NiMnF6 (P-31c, no. 163) by r2SCAN+U -> density 4.28 g/cm³, energy above competing phases 14 meV/atom